AgHg2InSe2S2 [Pc] by PET-OMat-S (machine-learned potential) -> bulk modulus 46 GPa
Pb2GeO4 [I4/mmm] by mBJ -> calculated smallest direct gap 3.393 eV
CdSe [P63/mmc], started as C2/m by HSE06+D3(BJ) -> calculated band gap 1.23 eV [experiment: CdSe (P63mc): band gap 1.7 eV (bulk)]
Sr2MgRhO6 [R-3] by SevenNet-l3i5 (machine-learned potential) -> formation energy -1.90 eV/atom
PuGe2 [C2/c], +0.75% axial strain in the [001] direction by DFT (PBEsol) -> magnetic moment 0.00 μB/atom
CuAl6 [I4/mmm] by WC -> calculated band gap 0.00 eV
PbMgSeTe [Pmn21] by SCAN -> calculated band gap 1.31 eV
Fe2Co2Si [R-3m] by HSE06 hybrid DFT -> density of states within about 0.2 eV of the Fermi level 0.298 states/eV per atom, spin polarisation near the Fermi level -19.56 %, largest spin moment on one atom 2.960 μB
TiC [P-6m2] by GFN1-xTB (tight binding) (remark: doubtful: the cell is unstable against strain in DFT) -> shear modulus (Hill average) 76.59 GPa, Young's modulus (Hill average) 205.2 GPa, Poisson's ratio (Hill average) 0.339 [experiment: TiC (Fm-3m): Young's modulus 448 GPa (298 K), Poisson's ratio 0.19 (bulk value); TiC (cubic, Fm-3m): shear modulus 182 GPa (293 K, polycrystal average from single-crystal data)]
Hf3ZrC2 [Pm] by revTPSS -> calculated band gap 0.00 eV
Ge2SnSSe2 [C2] by HSE06 hybrid DFT -> calculated band gap 0.18 eV
Ta3MoC4 [R-3m] by PET-MAD-S 1.6 (machine-learned potential) -> formation energy -0.53 eV/atom
Mo2VPtSe8 [P2/m], pressurized to 2 GPa by rev-vdW-DF2 -> volume 19.9 Å³/atom
Sc2In2P3F3 [C2], +1.5% axial strain in the [010] direction by r2SCAN meta-GGA -> electron effective mass 0.29 m_e
Rh2O3(II)-type Fe2O3 by HSE06 hybrid DFT -> largest spin moment on one atom 4.258 μB [experiment: Fe2O3 (α, corundum, R-3c): ordered moment 5 μB (for Fe)]
WMo2Ni [R-3m] by r2SCAN meta-GGA -> density of states within about 0.2 eV of the Fermi level 0.874 states/eV per atom, mean Fermi velocity 4.452 10⁵ m/s
Sn4Zn4Te3Se5 [Cmm2], Cmm2 ordered phase, 25% dissimilar pairs by r²SCAN+rVV10 -> formation energy -0.40 eV/atom
Rh3NiAl4 [P4/mmm] by MS2 -> formation energy -1.00 eV/atom
Ni9Al2Si [P4/mmm], pressurized to 6 GPa by r2SCAN meta-GGA -> volume 10.5 Å³/atom
C4H6N4O3Se2 [P-1] by rVV10 -> electron effective mass 2.52 m_e
K4NiPdTe4 [C2/m] by DFT (PBEsol) -> formation energy -0.72 eV/atom
Mn2MoN [R3m], -2% (11-20) biaxial strain by DFT (PBEsol) -> lattice constant c 20.13 Å, density 8.967 g/cm³, mean distance to the nearest neighbour 2.104 Å, shortest distance from N to its first shell of neighbours 1.922 Å, longest distance from N to its first shell of neighbours 1.972 Å, strain normal to the (11-20) plane 1.903 %
Ga4PAsSb2 [Amm2] by WC -> volume 25.3 Å³/atom
CaMgPH [R-3m], -1% biaxial strain in the (0001) plane by TPSS -> electron effective mass 0.52 m_e
V3In [P63/mmc] by HISS -> calculated band gap 0.00 eV [experiment: V3In (A15, Pm-3n): band gap 0 eV (a metal, no gap)]
MgAl2O4 [R3m], -3.6% axial strain in the [11-20] direction by HSEsol -> calculated band gap 6.67 eV
W2Ru2Cu3Ni [Cm] by HSE06 hybrid DFT (remark: doubtful: it includes the strain energy of another functional's geometry) -> formation energy 0.28 eV/atom
ScMnPt2 [P4/mmm], -1.2% (001) biaxial strain by DFT (PBEsol) -> density of states within about 0.2 eV of the Fermi level 0.433 states/eV per atom, mean Fermi velocity 4.220 10⁵ m/s, spin polarisation near the Fermi level -81.31 %, largest spin moment on one atom 3.523 μB, orbital moment of the most magnetic element 0.041 μB, mean in-plane stress, positive in tension -3.224 GPa
WTaS4 [P-6m2] by HSE06+D3(BJ) -> density of states within about 0.2 eV of the Fermi level 0.320 states/eV per atom
Mn2PdNiSb2 [R3m] by WC -> density of states within about 0.2 eV of the Fermi level 0.262 states/eV per atom, spin polarisation near the Fermi level 82.25 %, largest spin moment on one atom 3.702 μB
C4H5N2O3P [P21/c], pressurized to 2 GPa by r2SCAN meta-GGA -> electron effective mass 2.20 m_e
Fe3GaCd2 [P4/mmm] by DFT-LDA (remark: doubtful: it relaxed to a cell whose proportions differ from the given one's by over 8%) -> orbital moment of the most magnetic element 0.076 μB, Poisson's ratio (Hill average) 0.333, longitudinal speed of sound in a polycrystal 4.938 km/s, transverse speed of sound in a polycrystal 2.471 km/s, elastic Debye temperature 346.9 K